| Crystal | Symmetry | Functional | Remark | Highest-frequency Γ mode without LO–TO splitting [1/cm] |
|---|---|---|---|---|
| PbSn3O8 (lead tin oxide) | Cmmm | DFT-PBEsol | without LO-TO splitting | 711 |